Calculated properties

We ran DFT-r2SCAN on Y4Ga2Te (space group #122) and found that its n(Y 4d) per atom summed over filled states is 2.0, its barycentre of the filled part of the Y 4d band referenced to the Fermi energy is -2.05 eV, its n(Ga 4s) per atom summed over filled states is 1.2, its barycentre of the filled part of the Ga 4s band referenced to the Fermi energy is -6.08 eV, its n(Ga 4p) per atom summed over filled states is 2.6 and its barycentre of the filled part of the Ga 4p band referenced to the Fermi energy is -1.36 eV. We ran DFT-r2SCAN on NiAu2Ga2 (space group P21/m) and found that its imaginary part of the dielectric constant due to interband transitions at 0.5 eV is 83, its imaginary part of the dielectric constant due to interband transitions at 0.75 eV is 67, its imaginary part of the dielectric constant due to interband transitions at 1 eV is 39, its imaginary part of the dielectric constant due to interband transitions at 1.25 eV is 33, its imaginary part of the dielectric constant due to interband transitions at 1.5 eV is 28 and its imaginary part of the dielectric constant due to interband transitions at 2 eV is 21. We ran r2SCAN+rVV10 on Ta3Se2 (space group #39) and found that its splitting of the top two valence bands is 0.01 eV. We ran DFT-r2SCAN on AgAu3Al2 (space group C2/m) and found that its volume-normalised absorption cross-section of a small spherical particle in water over 400–700 nm is 14 μm²/μm³ and its volume-normalised absorption cross-section of a small spherical particle in water over 700–1350 nm is 3.6 μm²/μm³.